When Hf2 N4 V1 (P4/nmm) is calculated with r2SCAN, the formation energy from the elements is -1.49 eV atom⁻¹.